[r2SCAN] PtCuO2 (R-3m): calculated bandgap energy = 0.00 eV
[r2SCAN+D3(BJ)] KCNSe (P2₁/c, No. 14), point defect Cs_K, on 1 of 8 sublattice sites (remark: doubtful: the cell isn't fully relaxed): energy of substitution = -0.02 eV
[r2SCAN] TiIrGe (P6̄m2, No. 187): density of states N(E) averaged over approximately EF ± 0.4 eV = 0.613 states/eV per atom
[PBEsol] RuCo₆Rh₂ (Immm, No. 71): density of states N(E) averaged over approximately EF ± 0.4 eV = 1.669 states/eV per atom, excess enthalpy over a mechanical mixture of I4/mmm RuRh₈ and I4/mmm RuCo₈ = 40.90 meV/atom
[PBEsol] MgCrF₆ (P312, No. 149): K0 = 59 GPa
[SG4] Ta₅Pt (C2/m, No. 12), (100) slab, slab thickness = 14.4 Å (remark: doubtful: it includes the strain energy of another functional's geometry): surface energy γ = 3.72 J/m2
[SevenNet-0 (machine-learned potential)] LiTaO₂ (P6₃/mmc, No. 194), (112̄0) slab, slab thickness = 7.2 Å: surface energy γ = 1.65 J/m2
[optB88-vdW] Ta2Mo3S10, neutral S vacancy (site 1 of 5) in a sheet, 30-atom cell: calculated largest spacing between adjacent energy levels near the Fermi level = 0.349 eV, calculated E_LUMO − E_HOMO = 0.000 eV
[HSE06] BaMgAu₂, (112̄0) slab, thickness t ≈ 14 Å (ordered-cell indices), Cu substitution at the outermost Au sites: density of states N(E) averaged over approximately EF ± 0.2 eV = 0.458 states/eV per atom
[r2SCAN+SOC] Ca₂CuGa₃Al₄ (C222, No. 21), point defect In_Ga (5-fold site), on 1 of 9 sublattice sites: density of states N(E) averaged over approximately EF ± 0.4 eV = 0.251 states/eV per atom
[r2SCAN] Ag₂Al₃ (R3̄m, No. 166), (101̄1) slab, slab thickness = 7.6 Å: average nearest-neighbor distance = 2.679 Å, slab thickness between the outermost nuclei = 6.638 Å, separation of the closest pair of atoms = 2.631 Å
[r2SCAN+rVV10] pentamolybdenum trisilicide (Mo₅Si₃) (C2/c, No. 15): density of states N(E) averaged over approximately EF ± 0.4 eV = 0.603 states/eV per atom
[r2SCAN+rVV10] W3ReS4Se4 (Pmm2), neutral Se-on-W antisite (site 1 of 3), 24-atom cell: average outward breathing displacement of the defect's nearest neighbours = 0.179 Å, maximum change in position of a host atom = 0.463 Å
[r2SCAN] Ta₃V (Fm3̄m, No. 225), (110) slab, slab thickness = 6.8 Å: density of states N(E) averaged over approximately EF ± 0.2 eV = 1.367 states/eV per atom
[EAM (force field)] Fe₂CuCo₂Pt₄ (C2/m, No. 12): GH = 51.64 GPa, Young's modulus E in the Hill approximation = 143.0 GPa, highest phonon frequency at q = 0 for the cell used in the calculation = 246.8 cm^-1, excess enthalpy over a mechanical mixture of C2/m Fe₃Co₂Pt₄ and C2/m Cu₃Co₂Pt₄ = 6.565 meV/atom, Poisson's ratio (Hill) = 0.384, longitudinal sound velocity vl (polycrystalline) = 4.176 km/s
[HSE06] Cs₃HSe₂O₈ (C2/m, No. 12), point defect P_O (site 2 of 3), dopant: P, 12.5%: lattice constant a = 10.95 Å, b-axis lattice constant = 6.425 Å, c lattice constant = 9.272 Å, mean shortest interatomic distance from the doping site = 1.436 Å, volume change per atom = 4.286 %
[r2SCAN+rVV10] BaLaO (P4/nmm, No. 129), point defect Se_O, on 1 of 8 sublattice sites (remark: doubtful: a reported test of magnetic order or of stability may not show what is said of it): energy of substitution = 1.93 eV
[r2SCAN] Sr₃MgIn (C2/c, No. 15), point defect Sn_In, on 1 of 6 sublattice sites: density of states N(E) averaged over approximately EF ± 0.4 eV = 0.654 states/eV per atom
[r2SCAN] Y₄O (Pm3̄m, No. 221), point defect Lu_Y (12-fold site), on 1 of 32 sublattice sites: lattice constant a = 4.961 Å, average nearest-neighbor distance at the 12-coordinate dopant site = 3.494 Å, volume change per atom = -0.297 %
[DD-RSH-CAM] H₂Pb₃O₃I₂ (P1̄, No. 2), neutral point defect V_I (1-fold site), 40-atom supercell: calculated largest spacing between adjacent energy levels near the Fermi level = 2.015 eV, calculated E_LUMO − E_HOMO = 1.328 eV, total magnetization of the cell = 1 μ_B, largest on-site spin moment = 0.133 μ_B
[r2SCAN] LaAu₃Ge (Cm, No. 8), (010) slab, slab thickness = 13.0 Å: calculated bandgap energy = 0.00 eV
[r2SCAN] FePtPdNi5 (P4/mmm), Mn substituting for Ni (next to 4 Fe and 8 Ni), 1 in 20: energy of substitution = -0.39 eV
[TASK] Cu₅Al₂Si (I4/mmm, No. 139), (100) slab, slab thickness = 9.4 Å (remark: doubtful): density of states N(E) averaged over approximately EF ± 0.2 eV = 0.344 states/eV per atom
[HSE06] In₂Ga₁₃Al₉N₁₅P₉ (P31m, No. 157), well-separated dopants: density of states N(E) averaged over approximately EF ± 0.4 eV = 0.041 states/eV per atom
[PBEsol+DMFT] K₂NiBr₅ (I4mm, No. 107), neutral point defect Kᵢ, 32-atom supercell: maximum long-time d-shell magnetic moment in the paramagnetic phase = 1.363 μ_B, largest unscreened (instantaneous) d-shell local moment = 1.586 μ_B
[HSE06] Pt₂Pd₃Cu (P4/mmm, No. 123): density of states N(E) averaged over approximately EF ± 0.4 eV = 0.878 states/eV per atom
[HSE06] CaAl₂Te₄ (P4/nbm, No. 125): E_form = -0.93 eV atom⁻¹
[vdW-DF-C09] Zr₄Sb₂AsP (P3̄m1, No. 164), (112̄0) slab, slab thickness = 5.7 Å: calculated bandgap energy = 0.00 eV
[r2SCAN] CaMgGa₂ (P4/mmm, No. 123), point defect Ag_Mg, on 1 of 8 sublattice sites: energy of substitution = 0.57 eV
[PET-OMat-S (machine-learned potential)] Mg4Au2Ag3 (P-3m1), neutral Mg-on-Ag antisite (8-fold site), 36-atom cell, from the pure elements: defect formation energy = 0.22 eV
[PET-OMat-S (machine-learned potential)] CuAuAgZn4 (P2/m): E_form = -0.09 eV atom⁻¹
[HSE06] ilmenite-type ZnGeO3 (R-3), Co substituting for Ge, 1 in 8 (remark: doubtful: the run may have ended in a false, metastable or unconverged electronic or spin state): calculated largest spacing between adjacent energy levels near the Fermi level = 2.594 eV, calculated E_LUMO − E_HOMO = 2.594 eV, total magnetization of the cell = 1 μ_B, largest on-site spin moment = 1.240 μ_B